Calculated properties

a-InGaZnO (In:Ga:Zn = 5:1:3), O atom (bonded to 1 In, 2 Ga and 1 Zn; 2.64 Å from the defect) at an O vacancy (charge 0; the missing O was bonded to 3 In and 1 Zn; nearest metals Zn at 1.6 Å, In at 2.0 Å, In at 2.2 Å, In at 2.4 Å and In at 3.6 Å)
functional: r²SCAN
remark: such values missed their lab check; a learned potential made the glass; it may ionize in a larger cell
NQCC C_Q for ¹⁷O: 2.97 MHz
η_Q: 0.44

Cu in Fm-3m, free-standing 1.14 nm thick (110) film, 9 atomic layers
functional: RPBE on rescaled r2SCAN geometries
remark: this method missed its lab check on elements' work functions
work function: 4.14 eV

gas-phase bond fission of BH(OH)2 yielding B(OH)2 + H
functional: PBE0-D3(BJ)//ωB97X-D3(BJ)
remark: not checked against measurements
ΔE_diss(0 K): 4.33 eV

cubic Co in Fm-3m, H bound to a monovacancy, ferromagnetic phase, 5 Co in the first coordination shell of H
functional: PBEsol on rescaled RPBE geometries
binding energy E_b between the vacancy and the H interstitial (zero-point vibrations omitted, positive if binding is favourable): 0.26 eV
E_bind of the H interstitial to the vacancy (positive if bound, ZPVE calculated with RPBE): 0.28 eV

Al,Ti-codoped polar orthorhombic (Pca2_1) Hf0.5Zr0.5O2 with Al on 12.5% and Ti on 6.25% of the cation sites and compensating vacancies on 3.12% of the O sites, fully relaxed (zero stress), one Hf13Zr13Al4Ti2O62 SQS realization, single ferroelectric domain, Voigt axes 1 ∥ long lattice vector and 3 ∥ P counted from fluorite
functional: r2SCAN+rVV10
remark: not checked against measurements; a more distorted form of the stress-free polar phase is lower
e33 piezoelectric coefficient: -2.05 C/m²
e31 piezoelectric coefficient: -1.93 C/m²
e32 piezoelectric coefficient: -1.34 C/m²
e15 piezoelectric coefficient: -0.37 C/m²
e24 piezoelectric coefficient: 0.30 C/m²

the reaction Ir(PF3)* → Ir* + PF3* on Al/Ir-terminated IrAl(110)
functional: r2SCAN+rVV10//rev-vdW-DF2
remark: the same calculation in rev-vdW-DF2 missed its lab check; no saddle, as the path falls straight to the products
proposed-path barrier height above the adsorbed initial state: 1.16 eV

OH/H-terminated Si(100)-(2×1) (one of each per dimer, all OH on the same side of the dimer row), band of the Si-O stretch of O bonded to Hf and Si (mixed with the Hf-O stretch of O bonded to Hf and Si; one mode per cell) at the reacting site after the step O-H* + HfCl4 → O-HfCl3* + HCl, in-plane cell area of 1.2 nm²
functional: PBEsol
remark: not checked against measurements; the product may have lower forms; rough, from few k-points
IR band intensity per simulation cell (sum over both field directions parallel to the surface): 450 km/mol

reaction Ta(N(CH3)2)(NH)* → Ta(HN(CH3)2)N* on N-terminated ε-TaN(10-11)
functional: rev-vdW-DF2
remark: this method puts whole depositions too far uphill
surface reaction energy ΔE, each adsorbate in its own cell: 0.40 eV

Y,Ge-codoped polar orthorhombic (Pca2_1) ZrO2 with Y on 6.25% and Ge on 3.12% of the cation sites and compensating vacancies on 1.56% of the O sites, fully relaxed (zero stress), one Zr29Y2GeO63 SQS realization, single ferroelectric domain, Voigt axes 1 ∥ long lattice vector and 3 ∥ P counted from fluorite
functional: r2SCAN+rVV10
remark: not checked against measurements; functionals disagree widely
e33 piezoelectric coefficient: -1.17 C/m²

a-InGaZnO (In:Ga:Zn = 2:3:1), O atom (bonded to 1 In and 2 Ga; 2.75 Å from the defect) at interstitial H (charge -1; as a hydroxyl; nearest metals Ga at 2.5 Å, Ga at 2.6 Å, Ga at 2.6 Å, In at 2.9 Å and In at 2.9 Å)
functional: r²SCAN
remark: not checked against measurements; a learned potential made the glass; it may ionize in a larger cell; metals trap two of the electrons, and in HSE06 such forms are almost never as stable as charge +1; without the cell's charged background, about 0.2 eV higher per unit of positive charge; with the core hole its sign may differ
initial-state chemical shift of the O 1s binding energy from its mean in the defect-free film: 0.20 eV
O 1s BE shift (initial state only, same atom, defective minus pristine): 0.03 eV

hexagonal Ru in P63/mmc, Te solute atom at an Ru lattice site near the I1 SF on (0001)
functional: RPBE on r2SCAN geometries
remark: not checked against measurements; the reference site may not be converged
segregation energy at the site closest to the fault plane (negative = bound): -0.537 eV

zinc-blende InAs in F-43m, interstitial Li, charge +1, no free-carrier scattering
functional: HSE06 (partly with r2SCAN force constants) + T-matrix and Boltzmann transport
remark: the same calculation in r2SCAN missed its lab check on dopants that give free carriers; the defect's scattering is probably a little low
lattice heat conductivity for 1 × 10¹⁷ defects per cubic centimetre at 300 K: 27.3 W/(m K)
lattice thermal conductivity (LTC) with 1 × 10^18 defects/cm^3 at T = 300 K: 27.2 W/(m K)
κ_lat(300 K) at a defect concentration of 1×10¹⁹ cm⁻³: 26.6 W/(m K)
lattice thermal conductivity at 300 K for a defect concentration of 1 × 10²⁰ cm⁻³: 22.6 W/(m K)
lattice thermal conductivity (LTC) with 1 × 10^21 defects/cm^3 at T = 300 K: 13.6 W/(m K)

Al(CH2CHCH2)(N(CH3)2)(ads) → Al(CH2CHCH2)(ads) + N(CH3)2(ads) on NiAl(110) (Al/Ni-terminated)
functional: optB88-vdW//rev-vdW-DF2
remark: this method puts whole depositions too far uphill
surface reaction energy ΔE, each adsorbate in its own cell: 0.84 eV

adlayer of TiCp on Si/Ti-terminated C54-TiSi2(131) (axes a < b < c), in-plane cell area 1.11 nm²
functional: RPBE//rev-vdW-DF2
remark: not checked against measurements; at best metastable in rev-vdW-DF2
ΔE_f per adsorbate at 5.4 nm^-2 vs. Ti(s), CH4(g), H2(g), mean: 6.50 eV

gas-phase reaction MoCl5 + SiH4 → MoHCl4 + SiH3Cl
functional: PBE0-D3(BJ)
remark: not checked against measurements
single-step enthalpy barrier at 298 K from separated reactants: 46.5 kJ mol⁻¹
ΔS_act at 298 K, 1 bar (one step, reactants at infinite separation): -139 J/(mol K)

a 5-atom Ta cluster on Ir(111), unreacted with the surface
functional: r2SCAN+rVV10
remark: this method missed its lab check; the program warned about an electronic state
energy of the heaped or upright form less the flat-lying form: 1.09 eV